DFT-r2SCAN gives ZnPbSi4N2 (space group P-6m2) (remark: doubtful: it includes the strain energy of another functional's geometry) an E_f of 0.21 eV/atom.
DFT-r2SCAN gives SrInVF6 (space group P312) an E_f of -3.20 eV/atom.
MS-B86bl predicts that MgCa (space group Pm-3m) has an E_f of -0.06 eV/atom.
DFT-PBEsol gives TaVPd4Ni2 (space group C222) an E_f of -0.32 eV/atom.
DFT-PBEsol gives Ni2CoSn (space group F-43m) an E_f of -0.02 eV/atom.
r2SCAN+rVV10 predicts that Mg3HfTi2Pt6 (space group Cmmm) (remark: doubtful: it includes the strain energy of another functional's geometry) has an E_f of -1.00 eV/atom.
MACE-MPA-0 (machine-learned potential) gives LaAuSTe (space group R-3m) (remark: doubtful: it includes the strain energy of another functional's geometry) an E_f of -1.26 eV/atom.
DFT (LDA) predicts that Ni2Ge3Si (space group Aem2) (remark: doubtful: it includes the strain energy of another functional's geometry) has an E_f of -0.27 eV/atom.